Calculated properties

molybdenum mononitride [P-6m2, no. 187] (on the lattice of NbN) was studied in LDA+SOC, where its density of states within about 0.2 eV of the Fermi level equals 0.628 states/eV per atom and its mean Fermi velocity equals 5.417 10⁵ m/s.
Within LDA, YTiGe [P4/nmm, no. 129] (-1.2% biaxial strain in the (001) plane) is found to have a density of states within about 0.2 eV of the Fermi level of 1.096 states/eV per atom.